Simulation summary

Formula & Symmetry & System & Theory & Remark & Result & experiment \\
\hline
HgCu4S5 & I-4 & - & vdW-DF2 & - & spectral reflectance at 589 nm 52.50 %; n at 589 nm 0.406; extinction coefficient at 589 nm 1.202; n at 193 nm 2.045; extinction coefficient at 193 nm 1.779 & - \\
CdMgSe2 & Pmmn & on the lattice of PbMgSe2 & r2SCAN+rVV10 & - & spectral reflectance at 589 nm 28.16 %; n at 589 nm 3.164; n at 193 nm 1.995; extinction coefficient at 193 nm 1.572 & - \\
Mg2Ga2O5 & P63/mmc & on the lattice of Mg2In2O5 & r²SCAN & - & spectral reflectance at 589 nm 14.41 %; n at 589 nm 2.217; extinction coefficient at 589 nm 0.108; n at 193 nm 2.069; extinction coefficient at 193 nm 0.616 & - \\
CsAgF4 & P4/mmm & - & PBEsol & doubtful: two programs disagree under PBEsol & spectral reflectance at 589 nm 14.52 %; n at 589 nm 0.748; extinction coefficient at 589 nm 0.667 & - \\
VNi2Si & P21/m & at 20 GPa & PBEsol & - & spectral reflectance at 589 nm 57.60 %; n at 589 nm 3.724; extinction coefficient at 589 nm 3.580; n at 193 nm 1.803; extinction coefficient at 193 nm 2.023 & - \\
In3GaP3Sb & Cm & - & PBEsol & - & spectral reflectance at 589 nm 39.86 %; n at 589 nm 4.067; extinction coefficient at 589 nm 1.173; n at 193 nm 0.963; extinction coefficient at 193 nm 2.370 & - \\
SrPbHf2O6 & Pmma & Pmma order with 67% unlike pairs & PBEsol & - & spectral reflectance at 589 nm 17.69 %; n at 589 nm 2.451; extinction coefficient at 589 nm 0.000; n at 193 nm 2.361; extinction coefficient at 193 nm 1.769 & - \\
Pb3Au2Zn2P4 & P-3m1 & +1.2% shear strain between [11-20] and [0001] & r²SCAN & - & spectral reflectance at 589 nm 53.20 %; n at 589 nm 4.420; extinction coefficient at 589 nm 2.898; n at 193 nm 1.093; extinction coefficient at 193 nm 2.062 & - \\
TiNi4Al5 & P4/mmm & -1% biaxial strain in the (001) plane & TM & - & spectral reflectance at 589 nm 50.69 %; n at 589 nm 2.367; extinction coefficient at 589 nm 2.805; n at 193 nm 1.651; extinction coefficient at 193 nm 2.299 & - \\
KAlSe2 & I4/mcm & - & HSE06+BSE & - & spectral reflectance at 589 nm 17.42 %; n at 589 nm 2.433 & - \\
3R graphite (C) & - & +1% uniaxial strain along [0001] & TASK & - & spectral reflectance at 589 nm 25.86 %; n at 589 nm 2.421; extinction coefficient at 589 nm 1.166; n at 193 nm 0.814; extinction coefficient at 193 nm 0.892 & unstrained C (diamond, Fd-3m): refractive index 2.41 (average index) \\
Pd5PbSb & P4/mmm & - & LDA & - & spectral reflectance at 589 nm 65.66 %; extinction coefficient at 589 nm 4.098; n at 193 nm 1.446; extinction coefficient at 193 nm 1.768 & - \\
Ru2NiAl3 & P4/mmm & on the lattice of Fe2NiAl3 & PBEsol & - & spectral reflectance at 589 nm 48.71 %; n at 589 nm 2.015; extinction coefficient at 589 nm 2.574; n at 193 nm 2.306; extinction coefficient at 193 nm 1.496 & - \\
LiCoN & Pmn21 & +3% biaxial strain in the (010) plane & PBEsol & - & spectral reflectance at 589 nm 58.12 %; n at 589 nm 3.073; extinction coefficient at 589 nm 3.572; n at 193 nm 1.525; extinction coefficient at 193 nm 1.632 & - \\
Au5AgP & P4/mmm & - & r²SCAN & doubtful: two programs disagree under PBEsol & spectral reflectance at 589 nm 65.78 %; extinction coefficient at 589 nm 3.693; n at 193 nm 1.334 & - \\
VGe2 & Pnma & - & PBEsol & - & spectral reflectance at 589 nm 48.58 %; n at 589 nm 4.482; extinction coefficient at 589 nm 2.194; n at 193 nm 1.240; extinction coefficient at 193 nm 3.171 & - \\
YGaSn & P6/mmm & - & r²SCAN & - & spectral reflectance at 589 nm 64.94 %; n at 589 nm 3.086; extinction coefficient at 589 nm 4.303; n at 193 nm 0.615; extinction coefficient at 193 nm 2.379 & - \\
Pd5ZnBi & P4/mmm & - & r²SCAN & - & spectral reflectance at 589 nm 65.17 %; n at 589 nm 2.592; extinction coefficient at 589 nm 4.107; n at 193 nm 1.172; extinction coefficient at 193 nm 1.620 & - \\
InSc2CSn & P4/mmm & - & PBEsol & - & spectral reflectance at 589 nm 52.95 %; n at 589 nm 3.312; extinction coefficient at 589 nm 3.092; n at 193 nm 1.241; extinction coefficient at 193 nm 1.907 & - \\
MoAu3 & Pmmn & - & r²SCAN & doubtful & spectral reflectance at 589 nm 50.34 %; n at 589 nm 3.471; extinction coefficient at 589 nm 2.823; n at 193 nm 1.441; extinction coefficient at 193 nm 2.202 & - \\
K2CuAuCl6 & I4/mmm & - & PBEsol & doubtful: the result may have an error that comes from the set-up or the analysis & spectral reflectance at 589 nm 22.83 % & - \\
Mo6NiGa & Pm-3 & - & PBEsol & - & spectral reflectance at 589 nm 62.45 %; n at 589 nm 4.407; extinction coefficient at 589 nm 4.208; n at 193 nm 1.090; extinction coefficient at 193 nm 3.013 & - \\
V5RhIn2 & P-4m2 & - & r²SCAN & - & spectral reflectance at 589 nm 60.65 %; n at 193 nm 1.200 & - \\
RuCuAl3 & I4mm & +6.75% shear strain between [110] and [001] & r2SCAN-L & - & spectral reflectance at 589 nm 49.74 %; n at 589 nm 3.204; extinction coefficient at 589 nm 2.798; n at 193 nm 1.426; extinction coefficient at 193 nm 2.525 & - \\
CdMoN2 & P63mc & on the lattice of ZnMoN2 & PBEsol & - & spectral reflectance at 589 nm 40.79 %; n at 589 nm 4.078; extinction coefficient at 589 nm 1.328; n at 193 nm 2.560; extinction coefficient at 193 nm 2.270 & - \\
Cu2SiSe3 & Cm & - & rSCAN & - & spectral reflectance at 589 nm 29.17 %; n at 589 nm 3.273; extinction coefficient at 589 nm 0.475; n at 193 nm 2.410; extinction coefficient at 193 nm 1.618 & - \\
NbCo2Ag & Fm-3m & - & LAK & - & spectral reflectance at 589 nm 55.71 %; n at 589 nm 4.196; extinction coefficient at 589 nm 3.301; n at 193 nm 1.072; extinction coefficient at 193 nm 1.821 & - \\
Pd3Al & I4/mmm & - & r2SCAN-L & - & spectral reflectance at 589 nm 62.24 %; n at 589 nm 2.624; extinction coefficient at 589 nm 3.829; n at 193 nm 1.434; extinction coefficient at 193 nm 1.395 & - \\
TaNi6Cd & P4/mmm & - & PBEsol & - & spectral reflectance at 589 nm 63.35 %; extinction coefficient at 589 nm 4.065; n at 193 nm 1.155; extinction coefficient at 193 nm 2.002 & - \\
PdIn2F5 & P4/mmm & +1% biaxial strain in the (001) plane & r²SCAN & doubtful: the k-mesh, or the interpolation on it, may be too coarse & spectral reflectance at 589 nm 3.434 %; n at 589 nm 1.433; extinction coefficient at 589 nm 0.129 & - \\
ZnHgSSe & P2/m & - & PBEsol & - & spectral reflectance at 589 nm 32.30 %; n at 193 nm 1.121; extinction coefficient at 193 nm 1.888 & - \\
WAs2 & C2/m & -1.2% biaxial strain in the (100) plane & r²SCAN & - & spectral reflectance at 589 nm 45.23 %; n at 589 nm 4.132; extinction coefficient at 589 nm 1.960; n at 193 nm 2.011; extinction coefficient at 193 nm 3.007 & - \\